Computed values

[r2SCAN meta-GGA] Y₃MgFe (C2/m, No. 12): average atomic basin volume of yttrium from Bader analysis = 24.8 Å³, average atomic basin volume of magnesium from Bader analysis = 35.2 Å³, average atomic basin volume of iron from Bader analysis = 26.8 Å³
[r2SCAN meta-GGA] UNpIr₆ (P4/mmm, No. 123): average atomic basin volume of uranium from Bader analysis = 15.2 Å³, average atomic basin volume of neptunium from Bader analysis = 15.9 Å³, average atomic basin volume of iridium from Bader analysis = 16.8 Å³